DFT results

| compound | symmetry | system | method | work function φ [eV] |
|---|---|---|---|---|
| La₂Sb | P4/nmm | (101)-oriented surface, film thickness 16.4 Å | DFT (PBEsol) | 2.63 |